First-principles data

| Formula | System | Method | Remark | Adsorption energy (negative if bound) [eV] | Change in adsorption energy from the clean surface (positive if weaker) [eV] |
|---|---|---|---|---|---|
| Ru(acac)3 adsorbed on Al-precovered Ru(0001) (13.2 Al/nm²) | 1.59 nm² cell, acac: acetylacetonate | rev-vdW-DF2 | this method missed its lab check on clean surfaces; the surface itself rearranges; the search may have missed a lower arrangement of the layer | -2.59 | 0.57 |